Task: estimate the SevenNet-0 (machine-learned potential) result for Ga3AlN4 in Pm (Pm order with 38% unlike pairs).
Answer: volume 11.4 A^3/atom